* Al₂AsBi in I4̄2d, No. 122, (110) facet, 6.4 Å film: HSE12+SOC (remark: doubtful: it includes the strain energy of another functional's geometry) specific surface energy 0.64 J/m2